Calculated properties

crystal & space group & functional & remark & E$_{form}$ [eV per atom] \\
\hline
Li$_2$NbBiO$_6$ & No. 148 & DFT-PBE & doubtful: it includes the strain energy of another functional's geometry & -1.86 \\
HgZn$_2$O$_3$ & No. 156 & DFT-PBE & - & -0.97 \\
SnSi3C2Ge2 & Cmm2 & AM05 & doubtful: it includes the strain energy of another functional's geometry & 0.38 \\
Eu$_2$CoSi$_2$O$_7$ & No. 113 & PBE+U & - & -3.06 \\